Relaxed structures from a DFT study of these cases:
- a 2-atom Nb cluster on Pt(111)
- a single Nb adatom on Pt(111)
- a 3-atom Nb cluster on Pt(111)
- a 4-atom Nb cluster on Pt(111)
- a 5-atom Nb cluster on Pt(111)
- a 6-atom Nb cluster on Pt(111)

They can include metastable forms and reference structures, such as a clean host or a free molecule. Learned potentials proposed many of the starting structures, and made any amorphous part.

A slab (NbPt64), relaxed in r2SCAN+rVV10 with the first 32 atoms held:
65
Lattice="11.1036 0 0 5.5518 9.616 0 0 0 25.3" pbc="T T F"
Pt 1.388 0.801 2
Pt 4.164 0.801 2
Pt 6.94 0.801 2
Pt 9.716 0.801 2
Pt 2.776 3.205 2
Pt 5.552 3.205 2
Pt 8.328 3.205 2
Pt 11.104 3.205 2
Pt 4.164 5.609 2
Pt 6.94 5.609 2
Pt 9.716 5.609 2
Pt 12.492 5.609 2
Pt 5.552 8.013 2
Pt 8.328 8.013 2
Pt 11.104 8.013 2
Pt 13.879 8.013 2
Pt 2.776 1.603 4.266
Pt 5.552 1.603 4.266
Pt 8.328 1.603 4.266
Pt 11.104 1.603 4.266
Pt 4.164 4.007 4.266
Pt 6.94 4.007 4.266
Pt 9.716 4.007 4.266
Pt 12.492 4.007 4.266
Pt 5.552 6.411 4.266
Pt 8.328 6.411 4.266
Pt 11.104 6.411 4.266
Pt 13.879 6.411 4.266
Pt 6.94 8.815 4.266
Pt 9.716 8.815 4.266
Pt 12.492 8.815 4.266
Pt 15.267 8.815 4.266
Pt 2.784 0.004 6.509
Pt 11.091 0.004 6.51
Pt 4.165 2.394 6.509
Pt 6.938 2.387 6.518
Pt 9.712 2.393 6.51
Pt 12.491 2.404 6.509
Pt 5.548 4.806 6.491
Pt 8.33 4.806 6.491
Pt 11.11 4.815 6.509
Pt 13.87 4.816 6.509
Pt 6.938 7.216 6.491
Pt 9.73 7.221 6.518
Pt 15.251 7.221 6.518
Pt 12.489 7.234 6.579
Pt 11.12 9.604 6.579
Pt 13.857 9.604 6.577
Pt 1.379 0.803 8.791
Pt 4.144 0.805 8.807
Pt 9.718 0.804 8.807
Pt 2.763 3.199 8.79
Pt 5.528 3.248 8.792
Pt 8.336 3.247 8.793
Pt 11.099 3.199 8.791
Pt 4.187 5.569 8.792
Pt 6.933 5.607 8.792
Pt 9.677 5.571 8.791
Pt 12.483 5.593 8.807
Pt 5.591 8.002 8.793
Pt 8.274 8.002 8.791
Pt 6.931 0.996 8.917
Pt 10.924 7.911 8.924
Pt 14.043 7.91 8.917
Nb 12.486 8.813 10.447

A slab (NbPt64), relaxed in r2SCAN+rVV10 with the first 32 atoms held:
65
Lattice="11.1036 0 0 5.5518 9.616 0 0 0 25.3" pbc="T T F"
Pt 1.388 0.801 2
Pt 4.164 0.801 2
Pt 6.94 0.801 2
Pt 9.716 0.801 2
Pt 2.776 3.205 2
Pt 5.552 3.205 2
Pt 8.328 3.205 2
Pt 11.104 3.205 2
Pt 4.164 5.609 2
Pt 6.94 5.609 2
Pt 9.716 5.609 2
Pt 12.492 5.609 2
Pt 5.552 8.013 2
Pt 8.328 8.013 2
Pt 11.104 8.013 2
Pt 13.879 8.013 2
Pt 2.776 1.603 4.266
Pt 5.552 1.603 4.266
Pt 8.328 1.603 4.266
Pt 11.104 1.603 4.266
Pt 4.164 4.007 4.266
Pt 6.94 4.007 4.266
Pt 9.716 4.007 4.266
Pt 12.492 4.007 4.266
Pt 5.552 6.411 4.266
Pt 8.328 6.411 4.266
Pt 11.104 6.411 4.266
Pt 13.879 6.411 4.266
Pt 6.94 8.815 4.266
Pt 9.716 8.815 4.266
Pt 12.492 8.815 4.266
Pt 15.267 8.815 4.266
Pt 0.003 0.003 6.513
Pt 2.781 0.003 6.503
Pt 8.328 0.003 6.503
Pt 4.161 2.409 6.506
Pt 6.948 2.409 6.506
Pt 9.724 2.41 6.528
Pt 12.487 2.41 6.528
Pt 5.554 4.808 6.503
Pt 8.337 4.813 6.528
Pt 13.875 4.813 6.528
Pt 4.166 7.214 6.514
Pt 6.943 7.214 6.513
Pt 9.718 7.206 6.528
Pt 12.493 7.206 6.528
Pt 11.106 9.612 6.506
Pt 11.105 4.81 6.619
Pt 1.416 0.762 8.809
Pt 4.172 0.807 8.796
Pt 6.936 0.808 8.796
Pt 9.69 0.764 8.809
Pt 2.799 3.198 8.814
Pt 5.555 3.2 8.796
Pt 8.313 3.198 8.815
Pt 4.216 5.609 8.811
Pt 6.894 5.608 8.809
Pt 5.553 8.015 8.801
Pt 11.107 8.038 8.814
Pt 8.307 8.059 8.809
Pt 13.904 8.06 8.811
Pt 11.107 3.02 8.876
Pt 9.556 5.707 8.877
Pt 12.66 5.707 8.875
Nb 11.109 4.812 10.415

A slab (NbPt64), relaxed in RPBE with the first 32 atoms held:
65
Lattice="11.2939 0 0 5.6469 9.7808 0 0 0 25.7336" pbc="T T F"
Pt 1.412 0.815 2.034
Pt 4.235 0.815 2.034
Pt 7.059 0.815 2.034
Pt 9.883 0.815 2.034
Pt 2.824 3.26 2.034
Pt 5.647 3.26 2.034
Pt 8.471 3.26 2.034
Pt 11.294 3.26 2.034
Pt 4.235 5.705 2.034
Pt 7.059 5.705 2.034
Pt 9.883 5.705 2.034
Pt 12.706 5.705 2.034
Pt 5.647 8.15 2.034
Pt 8.471 8.15 2.034
Pt 11.294 8.15 2.034
Pt 14.117 8.15 2.034
Pt 2.824 1.631 4.339
Pt 5.647 1.631 4.339
Pt 8.471 1.631 4.339
Pt 11.294 1.631 4.339
Pt 4.235 4.076 4.339
Pt 7.059 4.076 4.339
Pt 9.883 4.076 4.339
Pt 12.706 4.076 4.339
Pt 5.647 6.521 4.339
Pt 8.471 6.521 4.339
Pt 11.294 6.521 4.339
Pt 14.117 6.521 4.339
Pt 7.059 8.966 4.339
Pt 9.883 8.966 4.339
Pt 12.706 8.966 4.339
Pt 15.529 8.966 4.339
Pt 2.833 0.003 6.617
Pt 11.281 0.003 6.617
Pt 4.237 2.434 6.617
Pt 7.057 2.426 6.627
Pt 9.877 2.434 6.617
Pt 12.704 2.445 6.616
Pt 5.642 4.888 6.598
Pt 8.473 4.888 6.598
Pt 11.301 4.899 6.617
Pt 14.107 4.899 6.617
Pt 7.057 7.34 6.598
Pt 9.897 7.345 6.628
Pt 15.511 7.344 6.627
Pt 12.704 7.36 6.688
Pt 11.314 9.768 6.688
Pt 14.095 9.769 6.688
Pt 1.409 0.819 8.935
Pt 2.816 3.257 8.935
Pt 5.627 3.306 8.936
Pt 8.483 3.306 8.936
Pt 11.295 3.257 8.935
Pt 4.264 5.667 8.936
Pt 7.056 5.705 8.933
Pt 9.847 5.667 8.936
Pt 5.693 8.14 8.935
Pt 8.419 8.141 8.936
Pt 4.22 0.822 8.952
Pt 9.892 0.822 8.953
Pt 12.703 5.69 8.953
Pt 7.056 1.023 9.079
Pt 11.111 8.046 9.081
Pt 14.295 8.045 9.079
Nb 12.704 8.966 10.6

A slab (NbPt64), relaxed in PBEsol with the first 32 atoms held:
65
Lattice="11.0829 0 0 5.5415 9.5981 0 0 0 25.2529" pbc="T T F"
Pt 1.386 0.799 1.996
Pt 4.156 0.799 1.996
Pt 6.927 0.799 1.996
Pt 9.698 0.799 1.996
Pt 2.771 3.199 1.996
Pt 5.542 3.199 1.996
Pt 8.312 3.199 1.996
Pt 11.083 3.199 1.996
Pt 4.156 5.599 1.996
Pt 6.927 5.599 1.996
Pt 9.698 5.599 1.996
Pt 12.469 5.599 1.996
Pt 5.542 7.998 1.996
Pt 8.312 7.998 1.996
Pt 11.083 7.998 1.996
Pt 13.853 7.998 1.996
Pt 2.771 1.6 4.258
Pt 5.542 1.6 4.258
Pt 8.312 1.6 4.258
Pt 11.083 1.6 4.258
Pt 4.156 4 4.258
Pt 6.927 4 4.258
Pt 9.698 4 4.258
Pt 12.469 4 4.258
Pt 5.542 6.399 4.258
Pt 8.312 6.399 4.258
Pt 11.083 6.399 4.258
Pt 13.853 6.399 4.258
Pt 6.927 8.799 4.258
Pt 9.698 8.799 4.258
Pt 12.469 8.799 4.258
Pt 15.239 8.799 4.258
Pt 2.779 0.003 6.497
Pt 11.073 0.003 6.497
Pt 4.157 2.39 6.497
Pt 6.926 2.386 6.502
Pt 9.694 2.39 6.497
Pt 12.467 2.399 6.496
Pt 5.538 4.797 6.479
Pt 8.314 4.798 6.479
Pt 11.089 4.806 6.497
Pt 13.846 4.805 6.497
Pt 6.926 7.202 6.479
Pt 9.709 7.206 6.502
Pt 15.226 7.205 6.502
Pt 12.467 7.219 6.559
Pt 11.1 9.588 6.559
Pt 13.835 9.588 6.56
Pt 1.384 0.805 8.768
Pt 4.141 0.808 8.783
Pt 9.71 0.808 8.784
Pt 2.765 3.197 8.768
Pt 5.525 3.241 8.767
Pt 8.326 3.241 8.767
Pt 11.086 3.197 8.768
Pt 4.183 5.565 8.767
Pt 6.925 5.599 8.765
Pt 9.668 5.565 8.768
Pt 12.467 5.583 8.783
Pt 5.584 7.99 8.767
Pt 8.267 7.99 8.768
Pt 6.925 0.989 8.887
Pt 10.918 7.904 8.887
Pt 14.016 7.904 8.887
Nb 12.468 8.799 10.429

A slab (Nb2Pt64, net moment 0.5 μB), relaxed in r2SCAN+rVV10 with the first 32 atoms held:
66
Lattice="11.1036 0 0 5.5518 9.616 0 0 0 25.3" pbc="T T F"
Pt 1.388 0.801 2
Pt 4.164 0.801 2
Pt 6.94 0.801 2
Pt 9.716 0.801 2
Pt 2.776 3.205 2
Pt 5.552 3.205 2
Pt 8.328 3.205 2
Pt 11.104 3.205 2
Pt 4.164 5.609 2
Pt 6.94 5.609 2
Pt 9.716 5.609 2
Pt 12.492 5.609 2
Pt 5.552 8.013 2
Pt 8.328 8.013 2
Pt 11.104 8.013 2
Pt 13.879 8.013 2
Pt 2.776 1.603 4.266
Pt 5.552 1.603 4.266
Pt 8.328 1.603 4.266
Pt 11.104 1.603 4.266
Pt 4.164 4.007 4.266
Pt 6.94 4.007 4.266
Pt 9.716 4.007 4.266
Pt 12.492 4.007 4.266
Pt 5.552 6.411 4.266
Pt 8.328 6.411 4.266
Pt 11.104 6.411 4.266
Pt 13.879 6.411 4.266
Pt 6.94 8.815 4.266
Pt 9.716 8.815 4.266
Pt 12.492 8.815 4.266
Pt 15.267 8.815 4.266
Pt 2.776 0.034 6.523
Pt 5.551 0.021 6.523
Pt 8.328 0.01 6.522
Pt 11.105 0.021 6.523
Pt 4.173 2.421 6.525
Pt 12.483 2.421 6.525
Pt 5.556 4.816 6.525
Pt 11.1 4.816 6.525
Pt 13.88 4.824 6.517
Pt 4.173 7.225 6.501
Pt 6.951 7.225 6.498
Pt 9.705 7.224 6.498
Pt 12.483 7.225 6.502
Pt 6.944 2.409 6.602
Pt 9.712 2.409 6.602
Pt 8.328 4.79 6.56
Pt 2.776 3.252 8.818
Pt 4.152 5.683 8.82
Pt 6.939 5.719 8.826
Pt 9.716 5.719 8.826
Pt 12.503 5.683 8.821
Pt 13.88 7.945 8.817
Pt 5.59 8.006 8.804
Pt 11.066 8.006 8.805
Pt 8.328 8.087 8.81
Pt 6.95 0.617 8.858
Pt 9.707 0.618 8.858
Pt 1.388 0.85 8.854
Pt 4.166 0.85 8.855
Pt 5.426 3.368 8.858
Pt 8.328 3.384 8.946
Pt 11.23 3.367 8.859
Nb 6.71 2.251 10.511
Nb 9.943 2.252 10.512

A slab (Nb2Pt64, net moment 0.4 μB), relaxed in RPBE with the first 32 atoms held:
66
Lattice="11.2939 0 0 5.6469 9.7808 0 0 0 25.7336" pbc="T T F"
Pt 1.412 0.815 2.034
Pt 4.235 0.815 2.034
Pt 7.059 0.815 2.034
Pt 9.883 0.815 2.034
Pt 2.824 3.26 2.034
Pt 5.647 3.26 2.034
Pt 8.471 3.26 2.034
Pt 11.294 3.26 2.034
Pt 4.235 5.705 2.034
Pt 7.059 5.705 2.034
Pt 9.883 5.705 2.034
Pt 12.706 5.705 2.034
Pt 5.647 8.15 2.034
Pt 8.471 8.15 2.034
Pt 11.294 8.15 2.034
Pt 14.117 8.15 2.034
Pt 2.824 1.631 4.339
Pt 5.647 1.631 4.339
Pt 8.471 1.631 4.339
Pt 11.294 1.631 4.339
Pt 4.235 4.076 4.339
Pt 7.059 4.076 4.339
Pt 9.883 4.076 4.339
Pt 12.706 4.076 4.339
Pt 5.647 6.521 4.339
Pt 8.471 6.521 4.339
Pt 11.294 6.521 4.339
Pt 14.117 6.521 4.339
Pt 7.059 8.966 4.339
Pt 9.883 8.966 4.339
Pt 12.706 8.966 4.339
Pt 15.529 8.966 4.339
Pt 2.824 0.033 6.624
Pt 5.652 0.023 6.633
Pt 8.471 0.016 6.637
Pt 11.29 0.023 6.633
Pt 4.247 2.462 6.633
Pt 12.694 2.462 6.633
Pt 5.651 4.895 6.636
Pt 11.29 4.895 6.636
Pt 14.118 4.904 6.624
Pt 7.066 7.351 6.604
Pt 9.876 7.351 6.604
Pt 12.7 7.35 6.608
Pt 15.536 7.35 6.608
Pt 7.064 2.451 6.709
Pt 9.877 2.451 6.709
Pt 8.471 4.877 6.663
Pt 7.069 0.627 9.028
Pt 9.873 0.627 9.028
Pt 1.413 0.856 8.986
Pt 4.234 0.856 8.986
Pt 2.824 3.3 8.963
Pt 5.519 3.421 9.025
Pt 11.422 3.421 9.025
Pt 4.223 5.776 8.958
Pt 7.052 5.824 8.965
Pt 9.889 5.824 8.965
Pt 12.718 5.776 8.959
Pt 5.681 8.146 8.95
Pt 11.261 8.146 8.951
Pt 14.118 8.081 8.96
Pt 8.471 8.221 8.95
Pt 8.47 3.468 9.082
Nb 6.873 2.309 10.675
Nb 10.067 2.309 10.675

A slab (Nb2Pt64), relaxed in PBEsol with the first 32 atoms held:
66
Lattice="11.0829 0 0 5.5415 9.5981 0 0 0 25.2529" pbc="T T F"
Pt 1.386 0.799 1.996
Pt 4.156 0.799 1.996
Pt 6.927 0.799 1.996
Pt 9.698 0.799 1.996
Pt 2.771 3.199 1.996
Pt 5.542 3.199 1.996
Pt 8.312 3.199 1.996
Pt 11.083 3.199 1.996
Pt 4.156 5.599 1.996
Pt 6.927 5.599 1.996
Pt 9.698 5.599 1.996
Pt 12.469 5.599 1.996
Pt 5.542 7.998 1.996
Pt 8.312 7.998 1.996
Pt 11.083 7.998 1.996
Pt 13.853 7.998 1.996
Pt 2.771 1.6 4.258
Pt 5.542 1.6 4.258
Pt 8.312 1.6 4.258
Pt 11.083 1.6 4.258
Pt 4.156 4 4.258
Pt 6.927 4 4.258
Pt 9.698 4 4.258
Pt 12.469 4 4.258
Pt 5.542 6.399 4.258
Pt 8.312 6.399 4.258
Pt 11.083 6.399 4.258
Pt 13.853 6.399 4.258
Pt 6.927 8.799 4.258
Pt 9.698 8.799 4.258
Pt 12.469 8.799 4.258
Pt 15.239 8.799 4.258
Pt 2.771 0.025 6.503
Pt 5.544 0.014 6.511
Pt 8.312 0.006 6.512
Pt 11.081 0.014 6.51
Pt 4.166 2.41 6.51
Pt 12.459 2.41 6.51
Pt 5.543 4.801 6.512
Pt 8.312 4.79 6.529
Pt 11.083 4.802 6.512
Pt 13.854 4.807 6.503
Pt 4.163 7.207 6.487
Pt 6.934 7.21 6.484
Pt 9.691 7.211 6.485
Pt 12.462 7.207 6.487
Pt 6.931 2.4 6.569
Pt 9.694 2.4 6.57
Pt 6.939 0.624 8.848
Pt 9.687 0.622 8.846
Pt 1.387 0.826 8.809
Pt 4.154 0.825 8.808
Pt 2.771 3.224 8.793
Pt 5.431 3.334 8.841
Pt 11.194 3.335 8.84
Pt 4.144 5.648 8.789
Pt 12.482 5.648 8.789
Pt 6.919 5.694 8.793
Pt 9.707 5.694 8.792
Pt 13.854 7.923 8.784
Pt 5.569 7.983 8.78
Pt 8.313 8.049 8.778
Pt 11.057 7.984 8.78
Pt 8.312 3.375 8.877
Nb 6.758 2.259 10.512
Nb 9.867 2.259 10.509

A slab (Nb3Pt64, net moment 0.4 μB), relaxed in r2SCAN+rVV10 with the first 32 atoms held:
67
Lattice="11.1036 0 0 5.5518 9.616 0 0 0 25.3" pbc="T T F"
Pt 1.388 0.801 2
Pt 4.164 0.801 2
Pt 6.94 0.801 2
Pt 9.716 0.801 2
Pt 2.776 3.205 2
Pt 5.552 3.205 2
Pt 8.328 3.205 2
Pt 11.104 3.205 2
Pt 4.164 5.609 2
Pt 6.94 5.609 2
Pt 9.716 5.609 2
Pt 12.492 5.609 2
Pt 5.552 8.013 2
Pt 8.328 8.013 2
Pt 11.104 8.013 2
Pt 13.879 8.013 2
Pt 2.776 1.603 4.266
Pt 5.552 1.603 4.266
Pt 8.328 1.603 4.266
Pt 11.104 1.603 4.266
Pt 4.164 4.007 4.266
Pt 6.94 4.007 4.266
Pt 9.716 4.007 4.266
Pt 12.492 4.007 4.266
Pt 5.552 6.411 4.266
Pt 8.328 6.411 4.266
Pt 11.104 6.411 4.266
Pt 13.879 6.411 4.266
Pt 6.94 8.815 4.266
Pt 9.716 8.815 4.266
Pt 12.492 8.815 4.266
Pt 15.267 8.815 4.266
Pt 2.776 0.001 6.503
Pt 5.559 0.004 6.536
Pt 11.097 0.004 6.536
Pt 4.166 2.408 6.529
Pt 6.938 2.406 6.545
Pt 9.717 2.406 6.545
Pt 12.489 2.407 6.529
Pt 2.776 4.809 6.526
Pt 5.551 4.805 6.529
Pt 8.328 4.801 6.536
Pt 11.105 4.805 6.529
Pt 6.939 7.212 6.504
Pt 9.716 7.212 6.504
Pt 12.495 7.213 6.529
Pt 15.264 7.213 6.529
Pt 13.879 9.615 6.545
Pt 6.817 0.731 8.837
Pt 9.839 0.731 8.836
Pt 1.444 0.793 8.833
Pt 4.108 0.793 8.832
Pt 2.776 3.21 8.843
Pt 8.327 3.348 8.837
Pt 4.16 5.608 8.843
Pt 12.495 5.608 8.843
Pt 6.919 5.663 8.834
Pt 9.736 5.663 8.833
Pt 5.587 7.97 8.834
Pt 8.328 8.014 8.818
Pt 11.068 7.97 8.833
Pt 5.462 3.258 8.88
Pt 11.193 3.258 8.88
Pt 13.879 7.91 8.88
Nb 6.932 2.409 10.735
Nb 9.724 2.409 10.735
Nb 13.88 9.607 10.735

A slab (Nb3Pt64), relaxed in RPBE with the first 32 atoms held:
67
Lattice="11.2939 0 0 5.6469 9.7808 0 0 0 25.7336" pbc="T T F"
Pt 1.412 0.815 2.034
Pt 4.235 0.815 2.034
Pt 7.059 0.815 2.034
Pt 9.883 0.815 2.034
Pt 2.824 3.26 2.034
Pt 5.647 3.26 2.034
Pt 8.471 3.26 2.034
Pt 11.294 3.26 2.034
Pt 4.235 5.705 2.034
Pt 7.059 5.705 2.034
Pt 9.883 5.705 2.034
Pt 12.706 5.705 2.034
Pt 5.647 8.15 2.034
Pt 8.471 8.15 2.034
Pt 11.294 8.15 2.034
Pt 14.117 8.15 2.034
Pt 2.824 1.631 4.339
Pt 5.647 1.631 4.339
Pt 8.471 1.631 4.339
Pt 11.294 1.631 4.339
Pt 4.235 4.076 4.339
Pt 7.059 4.076 4.339
Pt 9.883 4.076 4.339
Pt 12.706 4.076 4.339
Pt 5.647 6.521 4.339
Pt 8.471 6.521 4.339
Pt 11.294 6.521 4.339
Pt 14.117 6.521 4.339
Pt 7.059 8.966 4.339
Pt 9.883 8.966 4.339
Pt 12.706 8.966 4.339
Pt 15.529 8.966 4.339
Pt 2.824 0.002 6.608
Pt 5.658 0.007 6.643
Pt 8.471 0.003 6.648
Pt 11.283 0.007 6.643
Pt 4.242 2.449 6.635
Pt 7.061 2.445 6.648
Pt 9.88 2.445 6.648
Pt 12.699 2.448 6.635
Pt 2.824 4.891 6.629
Pt 5.648 4.884 6.635
Pt 8.471 4.879 6.643
Pt 11.293 4.884 6.635
Pt 7.058 7.336 6.608
Pt 9.883 7.336 6.608
Pt 12.711 7.341 6.635
Pt 15.524 7.341 6.635
Pt 1.458 0.811 8.964
Pt 4.189 0.811 8.964
Pt 6.957 0.757 9.004
Pt 9.984 0.756 9.004
Pt 2.824 3.267 8.974
Pt 5.584 3.298 9.029
Pt 11.358 3.299 9.03
Pt 8.47 3.379 9.004
Pt 4.231 5.704 8.974
Pt 7.041 5.75 8.964
Pt 9.901 5.75 8.964
Pt 12.711 5.704 8.974
Pt 5.676 8.114 8.964
Pt 11.266 8.114 8.964
Pt 14.118 8.078 9.03
Pt 8.471 8.152 8.952
Nb 8.47 0.098 11.007
Nb 7.144 2.397 11.006
Nb 9.797 2.397 11.005

A slab (Nb3Pt64), relaxed in PBEsol with the first 32 atoms held:
67
Lattice="11.0829 0 0 5.5415 9.5981 0 0 0 25.2529" pbc="T T F"
Pt 1.386 0.799 1.996
Pt 4.156 0.799 1.996
Pt 6.927 0.799 1.996
Pt 9.698 0.799 1.996
Pt 2.771 3.199 1.996
Pt 5.542 3.199 1.996
Pt 8.312 3.199 1.996
Pt 11.083 3.199 1.996
Pt 4.156 5.599 1.996
Pt 6.927 5.599 1.996
Pt 9.698 5.599 1.996
Pt 12.469 5.599 1.996
Pt 5.542 7.998 1.996
Pt 8.312 7.998 1.996
Pt 11.083 7.998 1.996
Pt 13.853 7.998 1.996
Pt 2.771 1.6 4.258
Pt 5.542 1.6 4.258
Pt 8.312 1.6 4.258
Pt 11.083 1.6 4.258
Pt 4.156 4 4.258
Pt 6.927 4 4.258
Pt 9.698 4 4.258
Pt 12.469 4 4.258
Pt 5.542 6.399 4.258
Pt 8.312 6.399 4.258
Pt 11.083 6.399 4.258
Pt 13.853 6.399 4.258
Pt 6.927 8.799 4.258
Pt 9.698 8.799 4.258
Pt 12.469 8.799 4.258
Pt 15.239 8.799 4.258
Pt 2.771 0.001 6.489
Pt 5.547 0.004 6.517
Pt 8.312 0 6.52
Pt 11.077 0.004 6.517
Pt 4.16 2.402 6.513
Pt 6.926 2.401 6.52
Pt 9.698 2.401 6.52
Pt 12.465 2.402 6.513
Pt 2.771 4.8 6.508
Pt 5.542 4.795 6.513
Pt 8.312 4.793 6.517
Pt 11.083 4.795 6.513
Pt 6.927 7.199 6.489
Pt 9.698 7.199 6.489
Pt 12.472 7.202 6.513
Pt 15.236 7.202 6.512
Pt 6.836 0.748 8.817
Pt 9.789 0.748 8.817
Pt 1.426 0.796 8.794
Pt 4.116 0.796 8.794
Pt 2.771 3.205 8.803
Pt 5.478 3.237 8.846
Pt 11.147 3.237 8.847
Pt 8.312 3.305 8.817
Pt 4.152 5.597 8.803
Pt 6.911 5.637 8.794
Pt 9.713 5.637 8.794
Pt 12.473 5.597 8.803
Pt 13.854 7.926 8.847
Pt 5.566 7.967 8.794
Pt 8.312 7.999 8.781
Pt 11.059 7.967 8.794
Nb 8.312 0.08 10.799
Nb 6.996 2.361 10.799
Nb 9.629 2.361 10.799

A slab (Nb4Pt64, net moment 1.2 μB), relaxed in r2SCAN+rVV10 with the first 32 atoms held:
68
Lattice="11.1036 0 0 5.5518 9.616 0 0 0 25.3" pbc="T T F"
Pt 1.388 0.801 2
Pt 4.164 0.801 2
Pt 6.94 0.801 2
Pt 9.716 0.801 2
Pt 2.776 3.205 2
Pt 5.552 3.205 2
Pt 8.328 3.205 2
Pt 11.104 3.205 2
Pt 4.164 5.609 2
Pt 6.94 5.609 2
Pt 9.716 5.609 2
Pt 12.492 5.609 2
Pt 5.552 8.013 2
Pt 8.328 8.013 2
Pt 11.104 8.013 2
Pt 13.879 8.013 2
Pt 2.776 1.603 4.266
Pt 5.552 1.603 4.266
Pt 8.328 1.603 4.266
Pt 11.104 1.603 4.266
Pt 4.164 4.007 4.266
Pt 6.94 4.007 4.266
Pt 9.716 4.007 4.266
Pt 12.492 4.007 4.266
Pt 5.552 6.411 4.266
Pt 8.328 6.411 4.266
Pt 11.104 6.411 4.266
Pt 13.879 6.411 4.266
Pt 6.94 8.815 4.266
Pt 9.716 8.815 4.266
Pt 12.492 8.815 4.266
Pt 15.267 8.815 4.266
Pt 2.77 0.01 6.521
Pt 5.557 0.004 6.536
Pt 8.327 0.007 6.54
Pt 11.104 0.004 6.543
Pt 1.389 2.402 6.532
Pt 4.168 2.4 6.539
Pt 6.945 2.401 6.54
Pt 9.723 2.409 6.519
Pt 2.787 4.815 6.506
Pt 5.563 4.807 6.534
Pt 8.331 4.808 6.543
Pt 11.101 4.811 6.532
Pt 6.924 7.204 6.533
Pt 9.721 7.203 6.521
Pt 12.489 7.219 6.539
Pt 15.272 7.223 6.534
Pt 8.32 8.01 8.739
Pt 4.134 0.888 8.85
Pt 11.117 3.214 8.846
Pt 2.768 3.252 8.825
Pt 4.177 5.618 8.838
Pt 12.527 5.581 8.825
Pt 11.163 7.946 8.85
Pt 6.999 0.837 8.892
Pt 9.708 0.848 8.854
Pt 1.329 0.865 8.922
Pt 5.546 3.207 8.858
Pt 8.364 3.177 8.853
Pt 6.963 5.468 8.892
Pt 9.741 5.528 8.921
Pt 13.877 8.009 8.858
Pt 5.441 8.106 8.891
Nb 6.803 7.134 10.685
Nb 11.053 9.588 10.759
Nb 9.6 7.223 10.916
Nb 8.278 9.512 10.916

A slab (Nb4Pt64, net moment 2.6 μB), relaxed in r2SCAN+rVV10 with the first 32 atoms held:
68
Lattice="11.1036 0 0 5.5518 9.616 0 0 0 25.3" pbc="T T F"
Pt 1.388 0.801 2
Pt 4.164 0.801 2
Pt 6.94 0.801 2
Pt 9.716 0.801 2
Pt 2.776 3.205 2
Pt 5.552 3.205 2
Pt 8.328 3.205 2
Pt 11.104 3.205 2
Pt 4.164 5.609 2
Pt 6.94 5.609 2
Pt 9.716 5.609 2
Pt 12.492 5.609 2
Pt 5.552 8.013 2
Pt 8.328 8.013 2
Pt 11.104 8.013 2
Pt 13.879 8.013 2
Pt 2.776 1.603 4.266
Pt 5.552 1.603 4.266
Pt 8.328 1.603 4.266
Pt 11.104 1.603 4.266
Pt 4.164 4.007 4.266
Pt 6.94 4.007 4.266
Pt 9.716 4.007 4.266
Pt 12.492 4.007 4.266
Pt 5.552 6.411 4.266
Pt 8.328 6.411 4.266
Pt 11.104 6.411 4.266
Pt 13.879 6.411 4.266
Pt 6.94 8.815 4.266
Pt 9.716 8.815 4.266
Pt 12.492 8.815 4.266
Pt 15.267 8.815 4.266
Pt 2.777 0.001 6.518
Pt 5.556 0.004 6.515
Pt 11.102 0.004 6.515
Pt 4.169 2.406 6.514
Pt 6.941 2.405 6.513
Pt 9.716 2.405 6.513
Pt 12.488 2.406 6.515
Pt 8.329 4.808 6.513
Pt 6.942 7.209 6.515
Pt 9.715 7.209 6.515
Pt 5.539 4.817 6.551
Pt 11.118 4.817 6.551
Pt 13.88 4.812 6.557
Pt 12.495 7.212 6.557
Pt 15.266 7.212 6.557
Pt 13.88 9.601 6.551
Pt 1.391 0.802 8.828
Pt 4.164 0.802 8.828
Pt 6.925 0.848 8.845
Pt 9.734 0.848 8.845
Pt 2.777 3.069 8.827
Pt 5.584 3.17 8.845
Pt 8.329 3.207 8.823
Pt 11.075 3.17 8.845
Pt 6.989 5.603 8.845
Pt 9.67 5.603 8.845
Pt 8.329 8.016 8.828
Pt 5.673 8.084 8.827
Pt 10.986 8.084 8.827
Pt 4.269 5.55 8.886
Pt 12.389 5.551 8.885
Pt 13.881 8.135 8.886
Nb 2.777 4.676 10.745
Nb 4.28 7.279 10.744
Nb 12.377 7.279 10.745
Nb 13.879 6.411 12.614

A slab (Nb4Pt64, net moment 5.8 μB), relaxed in r2SCAN+rVV10 with the first 32 atoms held:
68
Lattice="11.1036 0 0 5.5518 9.616 0 0 0 25.3" pbc="T T F"
Pt 1.388 0.801 2
Pt 4.164 0.801 2
Pt 6.94 0.801 2
Pt 9.716 0.801 2
Pt 2.776 3.205 2
Pt 5.552 3.205 2
Pt 8.328 3.205 2
Pt 11.104 3.205 2
Pt 4.164 5.609 2
Pt 6.94 5.609 2
Pt 9.716 5.609 2
Pt 12.492 5.609 2
Pt 5.552 8.013 2
Pt 8.328 8.013 2
Pt 11.104 8.013 2
Pt 13.879 8.013 2
Pt 2.776 1.603 4.266
Pt 5.552 1.603 4.266
Pt 8.328 1.603 4.266
Pt 11.104 1.603 4.266
Pt 4.164 4.007 4.266
Pt 6.94 4.007 4.266
Pt 9.716 4.007 4.266
Pt 12.492 4.007 4.266
Pt 5.552 6.411 4.266
Pt 8.328 6.411 4.266
Pt 11.104 6.411 4.266
Pt 13.879 6.411 4.266
Pt 6.94 8.815 4.266
Pt 9.716 8.815 4.266
Pt 12.492 8.815 4.266
Pt 15.267 8.815 4.266
Pt 4.16 2.402 6.514
Pt 6.94 2.398 6.492
Pt 9.721 2.402 6.514
Pt 12.492 2.413 6.517
Pt 5.546 4.812 6.492
Pt 8.335 4.812 6.492
Pt 6.94 7.218 6.514
Pt 8.335 9.613 6.516
Pt 16.649 9.613 6.516
Pt 11.117 4.825 6.551
Pt 13.867 4.825 6.551
Pt 9.736 7.216 6.55
Pt 12.492 7.213 6.574
Pt 15.248 7.216 6.55
Pt 11.112 9.598 6.55
Pt 13.873 9.598 6.551
Pt 1.389 0.802 8.805
Pt 4.145 0.831 8.826
Pt 9.737 0.831 8.826
Pt 6.941 0.933 8.844
Pt 2.792 3.175 8.826
Pt 5.563 3.212 8.815
Pt 8.319 3.212 8.815
Pt 11.09 3.175 8.826
Pt 4.278 5.545 8.845
Pt 9.604 5.545 8.845
Pt 6.941 5.599 8.815
Pt 5.588 8.018 8.826
Pt 8.294 8.018 8.826
Pt 12.493 5.522 8.939
Pt 11.029 8.059 8.939
Pt 13.957 8.058 8.939
Nb 10.976 6.338 10.799
Nb 14.01 6.338 10.8
Nb 12.493 8.965 10.799
Nb 12.494 7.215 12.631
